Computed values

Task: estimate the optB88-vdW+SOC result for CrSn2 (P6222).
Answer: average DOS within approximately ±0.2 eV of the Fermi level 0.837 states/eV per atom, largest atomic spin magnetic moment 3.494 Bohr magnetons and largest single-atom μ_orb (magnitude) 0.017 Bohr magnetons

Q: What does r²SCAN give for tetragonal AlV2 (I4/mmm)?
A: The volume is 14 Å³/atom.